First-principles data

Within HSEsol, the (100) surface of RhNi3 (space group I4/mmm) (3.5 Å film) (remark: doubtful: the cells may be in different spin or electronic states, so their differences needn't come from the stated change) is found to have a DOS within ~0.2 eV of E_F of 0.361 states/eV per atom, a spin polarization P close to the Fermi level of -31.42 % and a max. atomic spin moment m_s of 1.145 μ_B.